Computed values

Task: estimate the r2SCAN ΔSCF result for the complex formed by a substitutional Pt atom and a substitutional Ga atom in Si-I (charge -1, atom: Ga with 3 Si at 2.39 to 2.41 Å and 1 Pt at 2.49 Å, part of the defect) (remark: such values missed their lab check, which had only other elements; the ground state's spin is unsure; one k-point can split like atoms by about 0.3 eV).
Answer: Ga 2p initial-state CLS vs. Ga_Si (q = -1) 0.29 eV